LDA run on CaI2 (R-3m), S substituting for I, 1 in 24 finished: total magnetization of the cell = 1 Bohr magnetons
r2SCAN run on Ba3NiSb2O9 (P-3m1), neutral Ni-on-Sb antisite, 30-atom cell finished: total magnetization of the cell = 4.957 Bohr magnetons, maximum local spin moment = 1.797 Bohr magnetons
optB86b-vdW run on In4SnO8 (#12), neutral vacancy on the In sublattice (V_{In}) (4-fold site), 26-atom supercell finished: total magnetization of the cell = 3.001 Bohr magnetons, maximum local spin moment = 0.637 Bohr magnetons
BLYP run on RuGaF6 (#148), neutral Li at an interstitial site (Li_{i}), 32-atom supercell finished: total magnetization of the cell = 3 Bohr magnetons, maximum local spin moment = 0.641 Bohr magnetons
PBEsol run on Cd3ZnSeTe3 (Pmm2), Bi substituting for Te (next to 3 Cd and 1 Zn), 1 in 12 (remark: doubtful) finished: total magnetization of the cell = 0.157 Bohr magnetons, maximum local spin moment = 0.023 Bohr magnetons
r2SCAN+D3(BJ) run on Sc4In3AlN8 (#160), neutral vacancy on the Sc sublattice (V_{Sc}) (site 2 of 4), 48-atom supercell (remark: doubtful: the moment doesn't fit the electron count, so bands are partly filled on this k-mesh) finished: total magnetization of the cell = 1.88 Bohr magnetons, maximum local spin moment = 0.445 Bohr magnetons
r2SCAN run on MgSe2 (#58), neutral vacancy on the Mg sublattice (V_{Mg}), 24-atom supercell (remark: doubtful: the moment doesn't fit the electron count, so bands are partly filled on this k-mesh) finished: total magnetization of the cell = 0.690 Bohr magnetons, maximum local spin moment = 0.071 Bohr magnetons
r2SCAN run on NaTaN2 (#122), O at the N position (O_{N}), 1 out of 16 (remark: doubtful: the moment doesn't fit the electron count, so bands are partly filled on this k-mesh) finished: total magnetization of the cell = 0.628 Bohr magnetons, maximum local spin moment = 0.045 Bohr magnetons
HSE06 run on GaAl5P4As2 (P3m1), Zn substituting for Al (site 1 of 5), 5% Zn (remark: doubtful) finished: total magnetization of the cell = 0.000 Bohr magnetons, maximum local spin moment = 0.000 Bohr magnetons
BEEF-vdW run on BaMnS2O8 (P321), neutral O vacancy (3-fold site), 36-atom cell finished: total magnetization of the cell = 15 Bohr magnetons, maximum local spin moment = 4.561 Bohr magnetons
r2SCAN run on Ga6PAs5 (#157), neutral vacancy on the Ga sublattice (V_{Ga}) (site 3 of 3), 36-atom supercell (remark: doubtful) finished: total magnetization of the cell = 0.250 Bohr magnetons, maximum local spin moment = 0.051 Bohr magnetons
rVV10 run on Sn5O6 (#14), F at the O position (F_{O}) (site 2 of 3), 1 out of 24 (remark: doubtful: the moment doesn't fit the electron count, so bands are partly filled on this k-mesh) finished: total magnetization of the cell = 0.556 Bohr magnetons, maximum local spin moment = 0.033 Bohr magnetons